Computed values

Within r2SCAN with HSE06 band edges, Sr on Ge's site in diamond-cubic Ge (Fd-3m) (remark: an unsure finite-size correction; not converged with the cell's size; a charge may not be stable; unreliable, as a larger cell changes the relaxation energy greatly; this method missed its lab check on levels) is found to have an average phonon energy for hole capture in charge state -2 of 13 meV.
Co on B's site in zinc-blende BP (F-43m) was studied in r2SCAN with HSE06 band edges (remark: unreliable, as a larger cell changes the relaxation energy greatly; this method missed its lab check on levels), where its mean phonon energy ħω for electron capture at q = +1 equals 44 meV.
Within HSE06 hybrid DFT, Ag at a substitutional site in diamond cubic silicon (Fd-3m) (remark: unreliable, as a larger cell changes the relaxation energy greatly) is found to have an average phonon energy for hole capture in charge state -1 of 39 meV.
Within r2SCAN+rVV10 with HSE06 band edges, a Ta-for-Ge substitution in orthorhombic germanium selenide (remark: unreliable, as a larger cell changes the relaxation energy greatly) is found to have a mean phonon energy ħω for electron capture at q = +1 of 9 meV.
Ta in an interstitial position in α-tin monoxide (P4/nmm) was studied in DD-RSH-CAM (remark: an unsure finite-size correction; a lower state may be missing; a charge may not be stable; unreliable, as a larger cell changes the relaxation energy greatly; this method missed its lab check on levels), where its average phonon energy for hole capture in charge state +1 equals 44 meV.
A C-for-In substitution in zinc-blende indium phosphide was studied in HSE06 hybrid DFT (remark: unreliable, as a larger cell changes the relaxation energy greatly; this method missed its lab check on levels), where its average phonon energy for hole capture in charge state 0 equals 18 meV.
Within DD-RSH-CAM, a Nb-for-Ge substitution in zinc-blende GeSi (F-43m) (remark: a charge may not be stable; unreliable, as a larger cell changes the relaxation energy greatly) is found to have a mean phonon energy ħω for electron capture at q = 0 of 27 meV.
Within DD-RSH-CAM, a Bi-for-Ga substitution in zinc-blende gallium arsenide (remark: unreliable, as a larger cell changes the relaxation energy greatly) is found to have an average phonon energy for hole capture in charge state 0 of 19 meV.